Calculated properties

bare Co(0001) vs. a-SiO₂ (4.1 OH/nm²), initial uptake of tricarbonyl(trimethylenemethane)ruthenium after the inhibitor (dimethylamino)trimethylsilane (100 Pa; a layer with a one-molecule gap in each cell wherever it stays), at 10 Pa precursor
functional: transition-state theory on optB88-vdW//r2SCAN+rVV10 (no better than guessing on published processes)
remark: r2SCAN+rVV10 missed its lab check on sticking probabilities; first steps on ideal surfaces, not a film's selectivity; one patch of a glass that a learned potential made; the limits are for a further step that takes 1 s or no time; the reference surface relaxed to a lower form; the slab has a lower form; this approach missed its lab check on selectivity; uptake on Co(0001) may be too high; uptake on SiO2 is rough
lower limit of log10 r_uptake(Co(0001)) − log10 r_uptake(SiO₂) at 250 °C: 13.7
upper limit of log10(R_Co(0001)/R_SiO₂) for uptake at 250 °C: 15.8